{"formula": "reaction MoO2I2(g) + H2(g) → Mo(s) + O2(g) + 2 HI(g)", "xc": "ωB97M-V with measured sublimation enthalpies", "remark": "this method missed its lab check", "ΔH_298K for the reaction [eV]": 3.71}